First-principles data

LAK on r2SCAN geometries run on boron-doped GaSb (F-43m) with a dopant concentration of 5.5×10²⁰ atoms/cm³ (3.12% of the gallium replaced), ordered neutral dopants, r2SCAN+rVV10 lattice parameters of the pristine host, spin-orbit coupling neglected (remark: not checked against measurements; other states lie between the host-like edges) finished: computed gap between occupied and unoccupied bands of the doped supercell at the sampled k-points = 0.591 eV